Simulation summary

1. breaking of the Sc-N bond in a cluster model of ScN, Sc(OH)2(H2O)-NHSc(OH)2(H2O), on reaction with HCl in the aqueous phase, extra explicit H2O: 3, etchant: 1 mol/L, preassociated, pathway: metal binds incoming ligand first: r2SCAN-D4/SMD//B3LYP-D4 (remark: this method missed its lab check; the change with temperature is unreliable; the metal has fewer neighbors than in many solids, so may react far more easily than its film; the metal may hold too few waters; ωB97M-V's barriers on metals are below measured ones; forms with a further bridge, which can be much lower, were left out) log10 of the Eyring rate per bond in s⁻¹ (80 °C, 1 mol/L of preassociated etchant) 4.9
2. bare TiN(100), reaction MoCl5 → MoCl4* + Cl* at a full inhibitor layer of butylamine (bound by BuNH2 → C4H10N* + ½ H2; 5.6 per nm²), 1.78 nm² cell, gas at 10 Pa: transition-state theory on rev-vdW-DF2//r2SCAN+rVV10 (remark: not checked against measurements; a product has no bond to the surface, and might desorb; from a constrained structure, not a true saddle; the adsorbed precursor is ionized, so this holds only at about one per cell; the product can fall back, so it assumes a further step that takes 1 s; with estimated vibrations) log10 of the net rate per site in s⁻¹, ignoring competing reactions (250 °C) -2.6, log10 of the net rate per site in s⁻¹, ignoring competing reactions (400 °C) -5.4, log10 of the net rate per site in s⁻¹, ignoring competing reactions (550 °C) -7.1
3. amorphous HfO2 with 6.7 OH per nm², reaction Ru(tmm)(CO)3 → Ru(tmm)(CO)2* + CO (Ru(tmm)(CO)3 = tricarbonyl(trimethylenemethane)ruthenium) at a full inhibitor layer of trimethoxy(propyl)silane (bound by Si(nPr)(OMe)3 + H* → SiC5H13O2* + CH4O; 2.5 per nm²), less one molecule per cell,, 1.19 nm² cell, gas at 10 Pa: transition-state theory on r2SCAN+rVV10 (remark: not checked against measurements; one patch of a glass that a learned potential made; with estimated vibrations) log10 of the net rate per site in s⁻¹, ignoring competing reactions (150 °C) -17.1, log10 of the net rate per site in s⁻¹, ignoring competing reactions (250 °C) -13.9, log10 of the net rate per site in s⁻¹, ignoring competing reactions (350 °C) -11.8
4. tetragonal W5Si3 (pentatungsten trisilicide) in I4/mcm, No. 140, W_Si–Si_i defect pair, minimum-energy arrangement from the configurations searched: RPBE + dilute-defect thermodynamics with r2SCAN vibrations (remark: not checked against measurements) log10 of the equilibrium concentration per lattice site at 400 °C (stoichiometric crystal) -33.2, log10 of the equilibrium concentration per lattice site at 400 °C (0.2 at.% excess Si) -34.4, log10 of the equilibrium concentration per lattice site at 400 °C (0.2 at.% excess W) -32.7
5. P in place of one Ni atom 0.3 Å below the Ni/Si-terminated NiSi(111) surface, axes b < a < c, P relaxes off the site: RPBE on rescaled rev-vdW-DF2 geometries (remark: the same calculation in rev-vdW-DF2 missed its lab check on pure metals) substitution energy (P taken from gaseous PH3 minus 3/2 H2, Ni returned to ferromagnetic solid Ni) 0.49 eV, segregation energy (from the like site 4.0 Å deep, negative if this site is favored) -2.16 eV
6. amorphous-phase InGaZnO4, H atom (of a hydroxyl; nearest O at 1.046 and 1.56 Å; its O has Ga at 1.86 Å (which has 4 O), Ga at 1.91 Å (4 O)) at an O vacancy holding two H (charge +2; as one H on metal and a hydroxyl; the missing O was bonded to 1 In, 1 Ga and 1 Zn; nearest metals Zn at 1.9 Å, Ga at 2.0 Å, In at 2.5 Å, Ga at 2.7 Å and Ga at 3.1 Å): HSE06 on r2SCAN geometries (remark: such values missed their lab check, which had only other elements; a learned potential made the glass) quadrupole coupling C_Q of ²H 0.112 MHz, field-gradient asymmetry η 0.17
7. the reaction NH3* + O* → NH2* + OH* on Al-terminated θ-CuAl2(001): r2SCAN+rVV10//rev-vdW-DF2 (remark: not checked against measurements) reaction energy (each species adsorbed separately) -0.01 eV
8. 4H-carborundum in P6_3mc, No. 186, P on the Si site complexed with a vacant Si site (PSi–VSi), 4H polytype, charge 0, spin 3/2, on the hexagonal site of Si and the quasi-cubic site of Si, about Cs symmetry, nucleus: Si with 4 C at 1.83 to 1.91 Å, 1.83 Å from the atom with the most spin: DD-PBE0 on HSE06 geometries net spin on the atom (in its Voronoi cell) 0.011 electrons
9. AlCl3 adsorbed on the fluorinated wurtzite ZnO(10-10) surface with a surface F density of 11.9 nm⁻², coverage 0.75 per nm², reacted: split into AlCl2 (on F and O) and Cl (on Zn), 1 Al-Cl bond opened: HSE06-D3//r2SCAN+rVV10 (remark: not checked against measurements; counts from the monomer, though the vapour can be largely dimers; the surface is metastable, as it has a lower form; other products may be lower) reactive adsorption energy from the gas (negative if exothermic) -2.80 eV
10. cyclo[CCCH(O)CHCH]_ad → CCHCHCH(C)O_ad on the (211) surface of Ir: harmonic transition-state theory on rev-vdW-DF2 (remark: this method missed its lab check on barriers) log10 of the forward rate constant in s⁻¹ (200 °C) 4.8, log10 of the forward rate constant in s⁻¹ (300 °C) 6.3, log10 of the forward rate constant in s⁻¹ (400 °C) 7.3, log10 of the backward rate constant in s⁻¹ (300 °C) 0.5
11. gas-phase reaction RuOF → RuO + F: a collision-limit estimate on ωB97M-V//PBE0-D3(BJ) with Lindemann falloff (remark: not checked against measurements; a ground state's spin is unsure; spin-orbit coupling is treated only roughly; the products need a change of spin) log10 of an upper bound on the rate constant in s⁻¹ (300 °C, in 100 Pa of N2) -32.6
12. non-crystalline RuO2 skin on Ru(0001) carrying 3.8 OH groups per nm² (native oxide of ruthenium, modelled), reaction Ru(tmm)(CO)3 → Ru(tmm)(CO)2* + CO (Ru(tmm)(CO)3 = tricarbonyl(trimethylenemethane)ruthenium), surface cell area 1.57 nm²: optB88-vdW//r2SCAN+rVV10 (remark: r2SCAN+rVV10 missed its lab check on barriers; its electronic state is in doubt; one patch of a glass that a learned potential made; other bonds change too) transition-state energy (relative to the separated reactants) 0.29 eV
13. Dy-doped m-Hf0.5Zr0.5O2 (P21/c), 12.5 cat% Dy, with 3.12% compensating O vacancies, 0 GPa, Hf14Zr14Dy4O62 quasirandom supercell, single configuration: LDA (remark: not checked against measurements) shortest edge of the pseudocubic cell 5.118 Å, middle edge of the pseudocubic cell 5.173 Å, longest edge of the pseudocubic cell 5.263 Å
14. free pair of neutral hydrogen and calcium atoms, lowest electronic state found, positive when Ca carries the partial positive charge: scalar-relativistic r2SCAN dipole moment (1.2 Å apart) 1.09 D, dipole moment (1.3 Å apart) 1.11 D, dipole moment (1.4 Å apart) 1.19 D, dipole moment (1.5 Å apart) 1.35 D
15. the reaction SiClCH2CHCH2* → SiCH2CHCH2* + Cl* on Si-terminated IrSi(011) (axes b < a < c): harmonic transition-state theory on rev-vdW-DF2 (remark: this method missed its lab check on barriers; the saddle has no imaginary mode on a rigid slab) log10 of the forward rate constant in s⁻¹ (200 °C) 7.9, log10 of the forward rate constant in s⁻¹ (300 °C) 8.7, log10 of the forward rate constant in s⁻¹ (400 °C) 9.2, log10 of the backward rate constant in s⁻¹ (300 °C, per site at unit coverages) 8.5
16. amorphous In-Ga-Zn oxide (In:Ga:Zn = 2:3:1), O atom (bonded to 2 In and 1 Ga; to 3 In and 1 Ga without the defect; 1.75 Å from the defect) at an O vacancy (charge +2; the missing O was bonded to 1 In and 2 Ga; nearest metals Ga at 2.2 Å, In at 2.3 Å, Ga at 2.4 Å, Ga at 3.4 Å and Zn at 3.5 Å): HSE06 on r2SCAN geometries (remark: such values missed their lab check; a learned potential made the glass) quadrupole coupling C_Q of ¹⁷O 5.53 MHz